Compound, Space group, System, Functional, Result
Sn4GeSi3, "Pmm2, #25", -, PET-OMat-S (machine-learned potential), formation enthalpy 0.13 eV atom⁻¹
Pb2AlTaO6, Fm-3m, -, r2SCAN meta-GGA, m_h* (harmonic average over directions) 0.464 mₑ
TaVTi4Ga2, "I4/mmm, #139", at the lattice parameters of TaVMn4Ga2, DFT (PBEsol), electronic DOS in a window of about ±0.2 eV centered on the Fermi energy 1.151 states/eV per atom
CaZnSi, "I41md, #109", -, DFT (PBEsol), volume 20.5 Å³ per atom
LiTlZrF6, P312, +1.5% biaxial strain in the (0001) plane, AM05, volume 17.8 Å³ per atom
MgHg3O4, "I4/mmm, #139", -, MACE-MPA-0 (machine-learned potential), volume 14.3 Å³ per atom
W2MoCr, Fm-3m, -, DFT-LDA, computed VBM–CBM gap 0.00 eV
SrHOI, "P63mc, #186", at 6 gigapascals, r2SCAN meta-GGA, ε(0) 6.3